First-principles data

According to BEEF-vdW, Hf3S2Te4 (space group P3m1) (remark: doubtful) has an electronic DOS in a window of about ±0.4 eV centered on the Fermi energy of 0.214 states/eV per atom. At the HISS level, C substituting for P in CaRhP (space group P213) (1 in 8) shows an electronic DOS in a window of about ±0.4 eV centered on the Fermi energy of 0.252 states/eV per atom. At the r2SCAN level, a cobalt atom occupying an iridium lattice site (Co$_{\mathrm{Ir}}$) in La$_2$Ir$_2$Ni (space group C2/m) (1-in-12 replacement) shows an electronic DOS in a window of about ±0.4 eV centered on the Fermi energy of 0.625 states/eV per atom. According to PBEsol, a neutral germanium vacancy (V$_{\mathrm{Ge}}$) in Ti$_2$GeN (space group R-3m) (cell size N$_{atoms}$ = 28) has an electronic DOS in a window of about ±0.4 eV centered on the Fermi energy of 0.624 states/eV per atom. According to rev-vdW-DF2, a lanthanum atom occupying a calcium lattice site (La$_{\mathrm{Ca}}$) in CaPtSiGe$_2$ (space group I4mm) (x_La = 10%) has an electronic DOS in a window of about ±0.4 eV centered on the Fermi energy of 0.341 states/eV per atom. According to r2SCAN, Sc substituting for V (3-fold site) in Ba3V2O3S4 (space group P63) (1 in 4) has an electronic DOS in a window of about ±0.4 eV centered on the Fermi energy of 0.164 states/eV per atom, an electron spin polarization in an energy window around E$_F$ of 83.39 %, a total spin moment per cell of 1.999 Bohr magnetons and a largest local spin magnetic moment μ$_{spin}$ of 1.231 Bohr magnetons. At the OFR2 level, a zirconium atom occupying an yttrium lattice site (Zr$_{\mathrm{Y}}$) in YAu$_4$Zn$_3$ (space group R-3m) (1-in-4 replacement) shows an electronic DOS in a window of about ±0.4 eV centered on the Fermi energy of 0.374 states/eV per atom. At the r²SCAN+SOC level, an iodine atom occupying a tellurium lattice site (I$_{\mathrm{Te}}$) (site 2 of 5) in La$_4$SbTe$_7$ (space group P-4m2) (1-in-14 replacement) shows an electronic DOS in a window of about ±0.4 eV centered on the Fermi energy of 0.195 states/eV per atom. At the PBEsol level, a neutral niobium vacancy (V$_{\mathrm{Nb}}$) in Ba$_3$Nb$_2$TiO$_9$ (space group P-3m1) (cell size N$_{atoms}$ = 30) shows an electronic DOS in a window of about ±0.4 eV centered on the Fermi energy of 0.494 states/eV per atom. According to PBEsol, Ta$_8$Nb$_5$ (space group P-1) has an electronic DOS in a window of about ±0.4 eV centered on the Fermi energy of 1.308 states/eV per atom. According to PBEsol, a platinum atom occupying a palladium lattice site (Pt$_{\mathrm{Pd}}$) in V$_5$Pd (space group C2/m) (1-in-4 replacement) has an electronic DOS in a window of about ±0.4 eV centered on the Fermi energy of 1.008 states/eV per atom. At the rVV10 level, a copper atom occupying a titanium lattice site (Cu$_{\mathrm{Ti}}$) in ordered Zr$_{0.5}$Ti$_{0.5}$Te$_2$ (space group P2/m) (1-in-4 replacement) shows an electronic DOS in a window of about ±0.4 eV centered on the Fermi energy of 0.515 states/eV per atom. At the r2SCAN level, a germanium atom occupying an arsenic lattice site (Ge$_{\mathrm{As}}$) in Sc$_3$AsS$_2$ (space group C2/m) (1-in-5 replacement) shows an electronic DOS in a window of about ±0.4 eV centered on the Fermi energy of 0.425 states/eV per atom. At the r2SCAN level, an antimony atom occupying a platinum lattice site (Sb$_{\mathrm{Pt}}$) in NbPt$_2$ (space group Immm) (1-in-18 replacement) shows an electronic DOS in a window of about ±0.4 eV centered on the Fermi energy of 0.492 states/eV per atom. At the r²SCAN+rVV10 level, MgZr$_6$Sn (space group P-6m2) shows an electronic DOS in a window of about ±0.4 eV centered on the Fermi energy of 0.840 states/eV per atom. At the HSE06 level, a phosphorus atom occupying a tellurium lattice site (P$_{\mathrm{Te}}$) (next to 2 Cu and 2 Zr) in Cu$_2$ZrTe$_3$ (space group C2/m) (1-in-12 replacement) shows an electronic DOS in a window of about ±0.4 eV centered on the Fermi energy of 0.217 states/eV per atom. At the r²SCAN+SOC level, NbRu$_2$Ni (space group P4/mmm) shows an electronic DOS in a window of about ±0.4 eV centered on the Fermi energy of 0.780 states/eV per atom. According to PBEsol, Hf$_3$Zr$_3$GaBi$_2$ (space group P-62m) has an electronic DOS in a window of about ±0.4 eV centered on the Fermi energy of 0.427 states/eV per atom, a Voigt–Reuss–Hill shear modulus of 57.67 GPa, a Young's modulus (Voigt–Reuss–Hill average) of 148.4 GPa, a C$_{11}$ of 199.4 GPa, a C$_{12}$ of 86.01 GPa and a C$_{13}$ of 82.31 GPa. According to HSE06, BaAu$_{11}$Zn (space group C2/m) has an electronic DOS in a window of about ±0.4 eV centered on the Fermi energy of 0.230 states/eV per atom. According to HSE06, a neutral boron self-interstitial (B$_{\mathrm{i}}$) in Pt$_5$B$_2$ (space group P-1) (cell size N$_{atoms}$ = 28) has an electronic DOS in a window of about ±0.4 eV centered on the Fermi energy of 0.261 states/eV per atom. At the PBEsol level, Mg$_2$B (space group P-3m1) shows an electronic DOS in a window of about ±0.4 eV centered on the Fermi energy of 0.308 states/eV per atom. According to HSEsol, copper germanium sulfide (space group Imm2) has an electronic DOS in a window of about ±0.4 eV centered on the Fermi energy of 0.011 states/eV per atom. According to PBEsol, AlBiS$_2$ (space group C2/m) (remark: doubtful) has an electronic DOS in a window of about ±0.4 eV centered on the Fermi energy of 0.131 states/eV per atom. According to LDA, YGe (space group Pnma) has an electronic DOS in a window of about ±0.4 eV centered on the Fermi energy of 0.500 states/eV per atom.